DFT results

1. InGaScAlO6 (Cm): revPBE ΔE_mix vs. Cm InGaAl2O6 and Cm InGaSc2O6 -39.68 meV atom⁻¹